DFT results

r²SCAN+D3(BJ)+SOC predicts that Pt3Sn(0001) in P63/mmc (slab thickness = 4.6 Å) has a D(E) averaged from about 0.2 eV below to about 0.2 eV above E_F of 0.994 states/eV per atom. GGA-PBEsol gives a (010)-cut slab of NbMo4 (~9 Å slab cut parallel to {110} of the cubic parent structure, with W occupying the outermost Mo sites) a D(E) averaged from about 0.2 eV below to about 0.2 eV above E_F of 0.771 states/eV per atom.